Formula; System; Method; Remark; log10 uptake-rate ratio, Cu(111) over SiO2, at 150 °C (lower bound); log10 uptake-rate ratio, Cu(111) over SiO2, at 250 °C (lower bound); log10 uptake-rate ratio, Cu(111) over SiO2, at 350 °C (lower bound); Upper bound for the uptake rate on Cu(111) relative to that on SiO2, as log10, at 150 °C; Upper bound for the uptake rate on Cu(111) relative to that on SiO2, as log10, at 250 °C; Upper bound for the uptake rate on Cu(111) relative to that on SiO2, as log10, at 350 °C
clean Cu(111) compared with amorphous SiO2 with an OH density of 4.1 nm⁻²; "initial uptake of HfCl4 after the inhibitor diethyl sulfide (100 Pa; a layer with a one-molecule gap in each cell wherever it stays), P_prec = 10 Pa"; transition-state theory on r2SCAN+rVV10 (no better than guessing on published processes); "this method missed its lab check on sticking probabilities; first steps on ideal surfaces, not a film's selectivity; one patch of a glass that a learned potential made; the limits are for a further step that takes 1 s or no time; the slab has a lower form; this approach missed its lab check on selectivity; uptake on Cu(111) is rough"; -3.0; -2.2; -7.1; 0.0; 0.0; 0.0